crystal & symmetry & method & remark & ΔEf [eV atom⁻¹] \\
\hline
calcite-type AlBO3 & #167 & DFT-PBEsol & - & -2.8 \\
IrCu & Cmmm & rev-vdW-DF2 & doubtful: it includes the strain energy of another functional's geometry & 0.2 \\
LiAgSn2 & #164 & DFT (LDA) & doubtful: it includes the strain energy of another functional's geometry & -0.1 \\
Pd3Au3Sn2 & #38 & WC & doubtful: it includes the strain energy of another functional's geometry & -0.3 \\
HfZrTiO6 & #156 & DFT-PBE & - & -3.2 \\
BiSb5Te6 & #156 & PBE+D3(BJ) & - & -0.1 \\
Ti4MoN5 & #166 & PET-OMat-S (machine-learned potential) & - & -1.5 \\
TaPtS4 & #10 & rev-vdW-DF2 & - & -0.8 \\
SnGeSeTe & R3m & DFT (r2SCAN) & - & -0.2 \\
LiYInP2 & #47 & LAK & doubtful: it includes the strain energy of another functional's geometry & -0.6 \\
BaPb3Al2Nb2O12 & #107 & DFT-PBEsol & - & -2.4 \\
ordered Hf0.5Zr0.5N & #187 & DFT (r2SCAN) & - & -2.0 \\